DFT results

Q: What does r²SCAN give for a Ga atom (bonded to 4 O; 3.05 Å from the defect) at interstitial H (charge -1; as H on metal; nearest metals In at 1.8 Å, In at 2.0 Å, Ga at 3.0 Å, Ga at 3.0 Å and In at 3.1 Å) in amorphous-phase InGaZnO4 (remark: such values missed their lab check; a learned potential made the glass; usually not the lowest form at this charge; includes a lasting rearrangement of the glass)?
A: The ⁷¹Ga quadrupolar coupling constant C_Q is 20.1 MHz and the asymmetry parameter η of the electric field gradient tensor is 0.70.